DFT results

With a mean-field microkinetic model on optB88-vdW//rev-vdW-DF2 (worse than guessing on published processes), we obtain for Ru thermal ALD on Ru(10-15) with Ru(Me-amd)2(CO)2 as the precursor and CH3OH as the co-reactant (doses: 10 Pa for 2 s then 100 Pa for 10 s, with 5 s purges, Me-amd: N,N'-dimethylacetamidinate) (remark: this model missed its lab check; every site acts as a step edge in the model; the precursor already loosens a ligand as it lands; the model has no sink for the precursor's carbon, so any that stays limits growth; no growth of Ru, with solid C favoured; that may be false, as this functional puts deposition too far uphill; a gap in growth may be false, as a full layer can jam in the model) a net Ru atom uptake per ALD cycle at 100 °C of 0.00 atoms/nm².